First-principles data

| Formula | System | Method | Remark | Bader atomic charge q(C) in the electronic ground state [e] | Final-state partial charge on C from Bader analysis, including the charge of the core hole [e] | Adsorbate Bader electron gain in the core-hole state (overstates charge transfer) | CLS_max − CLS_min for C 1s over like atoms (initial state) [eV] |
|---|---|---|---|---|---|---|---|
| α-cristobalite SiO2(101) with 4.9 Q³ silanols/nm² | C atom (in C13H17Hf; bonded to H, 2 C and Hf; one of 8 alike) of the adsorbed product of the step O-H* + Hf(MeCp)2Me(OMe) → O-Hf(MeCp)2Me* + MeOH, coverage 0.61 × 10¹⁴ cm⁻² | r2SCAN on r2SCAN+rVV10 geometries | the product may have lower forms | -0.27 | -1.28 | 0.08 | 0.27 |
| clean Ru(0001) | C atom (bonded to H and 2 C, and to Ru of the surface; one of 4 alike) of intact adsorbed MgCp2, coverage 0.99 × 10¹⁴ cm⁻² | r2SCAN on r2SCAN+rVV10 geometries | partly dissociated, with a bond stretched by over 18% | -0.14 | -1.25 | 0.77 | 0.29 |